Computed values

Crystal  Symmetry  Functional  Mean net atomic charge of La from Bader analysis [e]  Mean net atomic charge of Pd from Bader analysis [e]  Mean net atomic charge of Al from Bader analysis [e]
AlLa2Pd2  C2/c  DFT-r2SCAN  1.32  -1.46  0.29